Q: What does PBEsol give for a (110) slab of tetragonal NbZnAlGe [I-4m2, no. 119]?
A: The work function is 4.20 eV.

Task: estimate the r2SCAN result for a (011) slab of orthorhombic YHf2GaN [Cmcm, no. 63].
Answer: work function 3.51 eV

Q: What does r2SCAN give for a (301) slab of tetragonal Th5AgIn2 [I4/mcm, no. 140]?
A: The work function is 3.52 eV.

Task: estimate the r2SCAN result for a (001) slab of monoclinic Ni2Pd3 [C2/c, no. 15].
Answer: work function 4.85 eV

Q: What does r2SCAN give for a (112) slab of tetragonal Sr5Ge3 [P4/ncc, no. 130]?
A: The work function is 2.15 eV.

Task: estimate the r2SCAN result for the (210) surface of CoAs [Pnma].
Answer: work function 4.99 eV

Q: What does r2SCAN give for a (21-30) slab of hexagonal IrBe3 [P6_3/mmc, no. 194]?
A: The work function is 4.55 eV.

Task: estimate the r2SCAN result for the (10-10) surface of Zr32O9N27 [P31m].
Answer: work function 2.80 eV